Simulation summary

Q: What does r2SCAN+D3(BJ) give for monoclinic AsP5 (Cm)?
A: The mean distance from P to its 3 nearest neighbours is 2.255 Å.